Computed values

We ran HSE on a Si vacancy near the interface of SiO2 on the (1-100) face of 4H-SiC (site bonded to 3 C + 1 O, 4H-SiC region, 1.0 Å from interface 1) (remark: one site in one model; one charge is only metastable; includes a wider rearrangement of the stack; its rebonding leaves an atom further out short of a bond; not converged with the cell's size; this method missed its lab check) and found that its vertical (-3 → -4) level relative to the valence band maximum of 4H-SiC is 3.84 eV, its lattice relaxation energy following the vertical -3 → -4 transition is 0.36 eV, its vertical (-4 → -3) level relative to the valence band maximum of 4H-SiC is 3.17 eV, its lattice relaxation energy following the vertical -4 → -3 transition is 0.31 eV and its configuration coordinate displacement ΔQ for the -3/-4 transition is 0.8 amu^½ Å.